{"formula": "monoclinic sodium aluminum hexafluoride (Na3AlF6)", "sg": "P21/c, no. 14", "experiment": "formation enthalpy = -3284 kJ/mol (cryolite, 298 K)", "xc": "r²SCAN", "formation energy [eV/atom]": -3.4}
{"formula": "trigonal V2Al4O11", "sg": "P321, no. 150", "xc": "r²SCAN+rVV10", "magnetic moment per atom [μB/atom]": 0.0}
{"formula": "monoclinic FeAgCa2O6", "sg": "P21/c, no. 14", "xc": "r²SCAN+U", "formation energy [eV/atom]": -1.8}
{"formula": "monoclinic MnCuF4", "sg": "P21, no. 4", "xc": "HSE", "Eg (HSE06) [eV]": 3.59}
{"formula": "orthorhombic BeK2S2", "sg": "Ibam, no. 72", "xc": "r²SCAN", "cell volume per atom [A^3/atom]": 24}
{"formula": "RbVP2S7", "sg": "C2", "xc": "r²SCAN+rVV10", "cell volume per atom [A^3/atom]": 24}
{"formula": "tetragonal NiTa4", "sg": "I4/m, no. 87", "xc": "GGA-PBE", "formation energy [eV/atom]": 0.0}
{"formula": "monoclinic Au2AgSI", "sg": "P21, no. 4", "xc": "r²SCAN+rVV10", "formation energy [eV/atom]": -0.1}
{"formula": "tetragonal ReTl2Br6", "sg": "I4/m, no. 87", "xc": "r²SCAN+rVV10", "formation energy [eV/atom]": -0.7}
{"formula": "orthorhombic Ga2Ca", "sg": "Imma, no. 74", "xc": "r²SCAN", "G [GPa]": 37, "Young modulus [GPa]": 91}
{"formula": "orthorhombic lithium zinc nitride (LiZnN)", "sg": "Pnma, no. 62", "experiment": "LiZnN (antifluorite type, F-43m): density = 4.61 g/cm³", "xc": "r²SCAN+rVV10", "density [g/cm³]": 4.93, "E_hull (compound itself excluded from the hull) [meV/atom]": 42, "cohesive energy (E_coh) [eV/atom]": 3.08}
{"formula": "tavorite-type iron(III) hydroxide sulfate", "sg": "C2/c, no. 15", "experiment": "Fe(SO4)(OH) (Pnma): ordered moment = 4.55 μB (for Fe, 4.2 K, neutron powder diffraction)", "xc": "r²SCAN+U", "maximum on-site magnetic moment [Bohr magnetons]": 4.03, "Js [T]": 0.00, "energy advantage of parallel spin alignment over the best alternative arrangement [meV per magnetic atom]": -78.6}
{"formula": "double perovskite strontium copper tellurate", "xc": "r²SCAN", "current spin polarization P (maximized over direction) [%]": 0.0, "maximal altermagnetic spin-splitting energy [eV]": 0.00, "average altermagnetic spin splitting [eV]": 0.000}
{"formula": "monoclinic sodium iron double molybdate (NaFeMo2O8)", "sg": "C2/c, no. 15", "xc": "r²SCAN+U", "magnetic moment per atom [μB/atom]": 0.0}
{"formula": "monoclinic Cu3Ba2K2F12", "sg": "C2/m, no. 12", "xc": "GGA-PBE", "formation energy [eV/atom]": -2.5}
{"formula": "Sc2MgAu4Ga2", "sg": "Amm2", "xc": "r²SCAN", "calculated band gap [eV]": 0.0}